DFT results

Within HSE06 hybrid DFT, AgBaMg2Si (100) (I4mm) (9.1 Å film) (remark: doubtful: it includes the strain energy of another functional's geometry) is found to have a surface energy of 0.8 J/m2. Within DFT-LDA, Pt substituting for Pd (site 1 of 4) in Ca2Pd9Bi (P4/mmm) (1 in 18) is found to have a DOS near EF (about ±0.4 eV) of 0.704 states/eV per atom. A neutral Co-on-Ru antisite (site 2 of 3) in CoRu5Sc6 (Immm) (24-atom cell) was studied in HISS, where its DOS near EF (about ±0.4 eV) equals 0.453 states/eV per atom. Within DFT (PBEsol), a neutral O interstitial in LaTiO3 (R-3c) (30-atom cell, from the pure elements) is found to have a defect formation energy of -2.5 eV. Hf3Pd3Bi2Sb (P-6) was studied in r2SCAN meta-GGA, where its cell volume per atom equals 20 A^3/atom. A neutral Sb vacancy (site 1 of 4) in AsGa2Sb (P1) (48-atom cell, from the pure elements) was studied in DFT (PBEsol) (remark: doubtful), where its defect formation energy equals 2.3 eV. Within r2SCAN meta-GGA, a substitutional Zn impurity at the Al site in AlInN4Sc2 (Cmmm) (1 in 6) is found to have an a-axis lattice constant of 6.294 Å, a unit cell dimension b of 8.941 Å, a c-axis length of 3.136 Å, an average distance from the impurity site to the 6 nearest atoms of 2.239 Å and a change in average atomic volume of 0.805 %. Within BEEF-vdW, AlAs5In4 (100) (I-4) (9.5 Å film) is found to have an ionization energy of 4.8 eV.